Simulation summary

According to DFT-r2SCAN, the (112̄0) surface of HfTiTaN₃ (P3m1, trigonal) (6.1 Å thick film) has an electron work function of 3.31 eV.

According to PW91, ordered Mg₀.₂₅Zn₀.₇₅O (Pm3̄m, cubic) has an alloy formation enthalpy from the Fm3̄m parent compounds MgO and ZnO of -5.648 meV/atom.